cubic Y2O3 [Ia-3], Ni on Y's site, on the Y site with 6 O neighbours at a mean 2.28 Å, net spin 0 μB at charge +1 and 1 μB at charge 0 | HISS (remark: a lower electronic state was found; such values missed their lab check) | Franck–Condon shift dFC in charge state +1, from the geometry of charge state 0 1.61 eV | Huang–Rhys factor S for relaxation in charge state +1 from the geometry of charge state 0 35 | effective phonon energy ħΩ in charge state +1, along the +1/0 configuration coordinate 43 meV | Franck–Condon shift dFC in charge state 0, from the geometry of charge state +1 1.55 eV | Huang–Rhys factor S for relaxation in charge state 0 from the geometry of charge state +1 45 | effective phonon energy ħΩ in charge state 0, along the +1/0 configuration coordinate 31 meV
β-Si3N4 [P6_3/m], C_{Si}–V_{N}, on the N site with 3 Si neighbours at a mean 1.73 Å, net spin 1 μB at charge 0 and 0 μB at charge -1, in a metastable form at charge -1 | DFT-HSE06 (remark: such energies were too low in their lab check) | vertical emission energy for recombination of a conduction band electron with the defect in charge state 0 0.55 eV | E_opt (vertical), electron photoionization to the conduction band from charge -1 3.47 eV | vertical luminescence energy for valence-band hole capture, initial defect charge -1 2.30 eV | vertical photoionization energy for hole emission from charge state 0 5.22 eV
monoclinic HfO2, Te_{O} defect, charge +2, on the O site with 3 Hf at 2.04 to 2.14 Å, atom: Te with 3 O at 2.17 to 2.78 Å and 8 Hf at 2.60 to 3.47 Å, part of the defect | PBEsol ΔSCF on r2SCAN geometries (remark: such values missed their lab check, which had only other elements) | Te 3d XPS chemical shift vs. Te on the O site (q = 0) 2.31 eV
Si, Ge_{Si}–Si_{i}, net spin 1 μB at charge +1 and 0 μB at charge 0, in a metastable form at charge +1 | DFT-r2SCAN (remark: it has rearranged away from the named sites; one charge is never the lowest (negative U); this method missed its lab check) | (+/0) charge transition level above the VBM 0.13 eV | (+/0) charge transition level below the CBM 0.65 eV
reaction Pt(CH3)2(CO)2(g) + 5/2 O2(g) → Pt(s) + 2 CO2(g) + 2 CO(g) + 2 H2(g) + H2O(g) | optB88-vdW//rev-vdW-DF2 (remark: this method missed its lab check, putting depositions too far uphill) | electronic contribution to the reaction energy -8.99 eV | reaction free energy at 200 °C with each gas at 1 bar -11.25 eV | reaction free energy at 300 °C with each gas at 1 bar -11.64 eV | reaction free energy at 400 °C with each gas at 1 bar -12.04 eV
regular Si atom (as a self-trapping site) near the interface of monoclinic HfO2(001) on amorphous SiO2, 0.6 Å into the amorphous SiO2 from interface 1, at a site bonded to 4 O | DFT-HSE06 (remark: one site in one model; the carrier is trapped on other atoms nearby; involves a charge at which the stack's own anions bond to each other; this method missed its lab check) | Hubbard U of the defect level, U_eff, with q = +1 as the middle charge state -0.35 eV
elementary step H2O* ⟶ OH* + H* on a Ru(0001) surface precovered with 4-isopropyltoluene at 0.6 nm⁻², 1.59 nm² cell, cymene: p-cymene | harmonic transition-state theory on RPBE//rev-vdW-DF2 (remark: any barrier to entering the layer is left out) | decadic logarithm of the reactive sticking coefficient at 300 °C in the absence of blocking by the layer -7.3
GaN, As_{N}–As_{N}, charge +1, spin 1/2, about Cs symmetry, nucleus: N with 4 Ga at 1.92 to 1.96 Å, 3.32 Å from the atom with the most spin, mean of 2 alike | PBEsol on HSE06 geometries | isotropic ¹⁴N hfcc 9.30 MHz | ¹⁴N dipolar HFCC A_dip (A∥ = A_iso + 2A_dip) 2.96 MHz | CQ(¹⁴N) 0.31 MHz | net unpaired spin inside the atomic Voronoi polyhedron 0.061 electrons
the aqueous reaction CH3C(O)OOH + H16Ge10O2 (SMILES [OH][Ge]1([OH])[GeH]2[GeH2][GeH]3[GeH2][GeH]([GeH2]2)[GeH2][GeH]1[GeH2]3) → CH3COOH + H16Ge10O3 (SMILES [OH][Ge]1([OH])[O][GeH]2[GeH2][GeH]3[GeH2][GeH]([GeH2]2)[GeH2][GeH]1[GeH2]3), undissociated molecules at 1 mol/L in pure water, no explicit solvent | ωB97M-V/SMD//B3LYP-D4 (remark: checked against only a few measurements) | free energy of reaction ΔGr (T = 25 °C) -364.3 kJ mol⁻¹ | electronic reaction energy -372.1 kJ mol⁻¹
Pd2Al3 [P-3m1], suspended 1.2 nm diameter [2-1-10]-oriented nanowire, 30 atoms per repeat, as Al18Pd12, 300 K, current along the wire | DFT-r2SCAN (remark: not checked against measurements) | conductance in the ballistic limit 6.34 G₀ | ballistic conductance per unit cross-sectional area 0.434 ×10¹⁵ S/m² | ballistic G/A as a fraction of the bulk value 0.807 | electrical conductivity normalized to the bulk value for the same constant relaxation time 0.505
Ge4SeS3 [P-1], Mo_{Ge} defect, an ordered alloy, on the 2i site with 3 S neighbours at a mean 2.44 Å | DD-RSH-CAM | E_ZPL (hole capture, initial charge 0) 0.83 eV | relaxation energy E_rel (hole capture, initial charge 0) 0.26 eV | mean phonon energy Eph for capture of a hole by the 0 charge state 27 meV | lower bound to the Huang-Rhys S factor for hole capture at a centre in charge state 0 9.5 | ΔEb (classical, nonradiative hole capture, q = 0) 0.32 eV | PL band maximum ħω_max for radiative capture of a VBM hole in charge state 0 0.57 eV
GaAlAs2 (P-4m2) doped with tellurium to 3.4×10²⁰ cm⁻³ (1.56% of the arsenic sites), ordered alloy, periodic array of neutral dopants, at the undoped r2SCAN lattice, no spin-orbit coupling | TASK on r2SCAN geometries (remark: the same calculation in HSE06 missed its lab check) | Drude effective mass in the c direction of the dopant-free host with the same number of electrons in rigid bands 0.320 mₑ | Drude effective mass transverse to the c axis of the dopant-free host with the same number of electrons in rigid bands 0.265 mₑ
gaseous Os(OH)3, name: trihydroxoosmium | G0W0@ωB97X-D3(BJ)//ωB97X-D3(BJ) (remark: not checked against measurements) | binding energy of occupied level 13 counted down from the HOMO, degenerate levels counted once 29.9 eV | binding energy of occupied level 14 counted down from the HOMO, degenerate levels counted once 31.2 eV
interstitial Mn in amorphous Al2O3, mean over cells' lowest sites | DD-PBE0 on r2SCAN geometries (remark: not checked against measurements; a learned potential made the glass; an electronic state is unsure; this method may prefer other sites) | (2+/0) charge transition level above the VBM 5.69 eV
pristine p(2×2)-reconstructed Ge(100) with buckled dimers, N atom (in C8H24N4Ta; bonded to 2 C and Ta; N-C 1.45 to 1.46 Å, N-Ta 1.96 Å; one of 2 alike) of the adsorbed product of the step Ta(NMe2)5 → Ta(NMe2)4* + NMe2*, coverage 0.78 per nm² | PBEsol ΔSCF on r2SCAN+rVV10 geometries (remark: its lab check passed, but had no case like this; the product may have lower forms) | N 1s core ionization energy (relative to the vacuum level of the surface with no adsorbate, calibrated using one experimental peak) 403.49 eV
near-interface Si dangling bond with three Si back-bonds at Al2O3/Si(001), 0.5 Å into the Si from interface 2, the lower (001) face of Si against Al2O3, total charge 0, reaction: Si-H → H in one of that atom's back bonds | DFT-HSE06 (remark: one path at one site in one model; this method missed its lab check) | activation energy of the forward reaction 1.69 eV | reverse activation energy 0.28 eV | reaction energy, ΔE 1.41 eV
amorphous InGaZnO4 of low density (5.24 g/cm³), In atom (neighbours O at 2.09, 2.12, 2.20, 2.22 and 2.44 Å; nearest metal In at 3.17 Å; 4.61 Å from the defect) at an O vacancy holding one H (charge 0; as H on metal; the missing O was bonded to 2 Ga and 1 Zn; nearest metals Zn at 1.8 Å, Ga at 2.0 Å, Ga at 2.8 Å, Ga at 3.7 Å and Ga at 4.0 Å) | LAK on r2SCAN geometries (remark: not checked against measurements; a learned potential made the glass; the isotropic part lacks core polarization; this form is never the stable one in HSE06) | isotropic hyperfine constant A_iso of ¹¹⁵In 41.9 MHz | smallest-magnitude principal value of the ¹¹⁵In hyperfine tensor 41.6 MHz | principal value of A(¹¹⁵In) with the second-largest magnitude 41.8 MHz | principal ¹¹⁵In hyperfine coupling constant of greatest magnitude 42.4 MHz
AlN, Sc_{Al}–N_{i}, charge 0, spin 1/2, about Cs symmetry, nucleus: Al with 5 N at 1.88 to 2.03 Å, 2.01 Å from the atom with the most spin | DFT-HSE06 (remark: the isotropic part lacks core polarization) | smallest-magnitude principal value of the ²⁷Al hyperfine tensor -40.1 MHz | intermediate-magnitude principal value of the ²⁷Al hyperfine tensor -44.5 MHz | largest-magnitude principal value of the ²⁷Al hyperfine tensor -45.3 MHz
gaseous CoCp(py)⁻, doublet, anion of: (cyclopentadienyl)(pyridine)cobalt | B2GP-PLYP-D3(BJ)//ωB97X-D3(BJ) | electronic spin-state splitting E_quartet − E_doublet 0.19 eV
a-InGaZnO (In:Ga:Zn = 3:2:1), Zn atom (bonded to 4 O; 3.70 Å from the defect) at interstitial H (charge -1; as H on metal; nearest metals In at 1.8 Å, Ga at 2.5 Å, Zn at 2.7 Å, In at 3.0 Å and Ga at 3.1 Å) | LAK on r2SCAN geometries (remark: such values missed their lab check; a learned potential made the glass; usually not the lowest form at this charge) | ⁶⁷Zn NMR quadrupolar coupling parameter C_Q 31.5 MHz
α-cristobalite SiO2(101) with 4.9 single silanols per nm², band of the torsion of OH bonded to Si (one mode per cell) at the reacting site before the step O-MoCl4* + N2H4 → O-MoCl3(NHNH2)* + HCl (earlier: MoCl5 binds at O-H and loses Cl as HCl), 1.6 nm² cell | DFT-PBEsol (remark: not checked against measurements) | infrared intensity I⊥ (per cell, field perpendicular to the surface plane) 7.2 km/mol
shorted metal-ferroelectric-metal structure of Pca2_1 ZrO2(001) with Ti-terminated TiN(111) as top and bottom electrodes, 8 cation planes thick, rock-salt TiN strained to fit the film, abrupt single-domain model, polarization counted from cubic fluorite, with 1/2 H added for each outermost cation at its top interface, polarized away from the top interface | r2SCAN+rVV10 (remark: not checked against measurements; a band edge is near the Fermi level in r2SCAN+rVV10, so carriers may spill into the film) | normal component of the electric field within the film (negative if directed against the polarisation) -2.6 MV/cm
diffusion of the Ni vacancy along the coincidence interface of Si-terminated NiSi2(111) with Ta-terminated WC-type TaN(0001), matched at 7:12 surface cells, rotated by 10.9°, TaN strained by -1% and -1% | RPBE (remark: the same calculation in r2SCAN missed its lab check; an idealized interface) | energy barrier to migration along [-101] 1.15 eV | energy barrier to migration along [1-21] 1.15 eV | lowest activation energy for migration along the boundary minus that in the bulk -0.69 eV | migration barrier in the easiest direction minus the bulk's, plus the segregation energy -1.15 eV
ZrB2 [P6/mmm], Cd on B's site, rich limits set by the pure elements or spontaneous vacancies, ignoring other compounds | PBEsol on r2SCAN geometries (remark: not checked against measurements; may not be converged with the cell's size) | heat of solution of bulk cadmium at the Zr-rich limit 4.63 eV | heat of solution of bulk cadmium at the B-rich limit 6.25 eV
AlCl3/Ni(111) adsorption system | r2SCAN+rVV10//rev-vdW-DF2 (remark: the same calculation in rev-vdW-DF2 missed its lab check on binding energies; some starts fell apart, so it may be short-lived) | harmonic free energy of adsorption at 10 Pa and 200 °C -1.03 eV | harmonic free energy of adsorption at 10 Pa and 300 °C -0.78 eV | harmonic free energy of adsorption at 10 Pa and 400 °C -0.55 eV
Si-doped polar orthorhombic Hf0.25Zr0.75O2 (Pca2₁) with Si on 3.12% of cation sites, stress-free, one quasi-random Zr24Hf7SiO64 cell | r2SCAN+rVV10 | mass density ρ 6.934 g/cc | effective IR-active phonon frequency 295 cm⁻¹
gallium zinc oxide (amorphous, 5 Ga per 1 Zn), O atom (bonded to 2 Ga and 1 Zn; 3.09 Å from the defect) at interstitial H (charge -1; as a hydroxyl; nearest metals Zn at 2.2 Å, Ga at 2.6 Å, Ga at 2.7 Å, Ga at 2.8 Å and Ga at 2.9 Å) | HSE06 on r2SCAN geometries (remark: such values missed their lab check; a learned potential made the glass; metals trap two of the electrons; includes a lasting rearrangement of the glass) | C_Q(¹⁷O) 6.00 MHz
B at the Cu(111)/α-quartz SiO2(0001) coincidence interface with O-terminated SiO2, one solute atom per 0.66 nm², matched at 4:1 surface cells, rotated by 0°, SiO2 strained by 2.8% and 2.8% | RPBE (remark: the same calculation in r2SCAN missed its lab check; an idealized interface, with no sites tried inside the SiO2; the fracture surfaces are metastable; the conductor would break within itself first; the bare oxygen-rich face may have a lower form) | ΔW_sep per solute atom (Rice-Wang), solute on the Cu fracture surface, negative for embrittlement 2.00 eV
Cu [Fm-3m], Cd diffusing by the vacancy mechanism, on Cu's site, paired with a vacancy of Cu | optB86b-vdW on r2SCAN geometries (remark: not checked against measurements) | 3D migration barrier 0.74 eV | energy of the highest solute–vacancy exchange transition state above the lowest-energy solute–vacancy pair 0.39 eV | Eb(solute–vacancy), with Eb > 0 for attraction 0.24 eV
antiparallel bilayer of GaSe-type AlTe midway between AbbA BaaB and AbbA CbbC stacking, sites lettered from the bottom, anions in capitals | optB86b-vdW (remark: not checked against measurements; sensitive to the choice of valence shells) | energy vs. the AbbA BaaB stacking 17.72 meV per unit cell | interlayer distance between facing atomic planes 3.618 Å
polar Pca2₁ HfO2 containing Pr on 18.8% of cation sites together with compensating O-site vacancies on 4.69% of O sites, stress-free, one quasi-random Hf26Pr6O61 cell | DFT-r2SCAN (remark: not checked against measurements; the polar phase is strongly distorted; 4f levels left out) | computed bandgap (counting any defect levels) 4.11 eV
aqueous reaction SiF2NH(SiH2NH) (ring cluster model of silicon nitride) + H3PO4 with Si–N cleavage at SiF2-NH, 3 further explicit waters, etchant at 1 mol/L, associative path | PBE0-D3(BJ)/SMD//B3LYP-D4 (remark: this method missed its lab check) | ΔG(TS4) vs. separated reactants (Si-O formation, 25 °C) -18.7 kJ mol⁻¹ | G(INT4, adduct) − G(separated reactants) at 25 °C -93.5 kJ mol⁻¹ | ΔG(TS5, Si-N breaking) at 25 °C relative to separated reactants -78.6 kJ mol⁻¹ | Gibbs free energy of the product complex relative to the separated reactants at 25 °C -94.5 kJ mol⁻¹